Calculated properties

CoNiHg2 (P4/mmm) by r2SCAN → calculated bandgap 0.00 eV
Pb3O4 (Pbam), +4.5% uniaxial strain along [010] by AK13 → mean clamped-ion dielectric constant 5.305, isotropically averaged refractive index n(λ → ∞) 2.303; vs experiment: unstrained Pb3O4 (minium): refractive index 2.42 (at 589 nm, single value)
BeMgSn₂P₄ (I-42m, #121) by PET-OMat-S+D3(BJ) (machine-learned potential) → lowest optical phonon frequency at Γ (imaginary shown as negative) 94.39 cm⁻¹
MgYIr₂Ga₂ (P-3m1, #164) by SCAN+rVV10 → volume per atom 17.1 Å^3/atom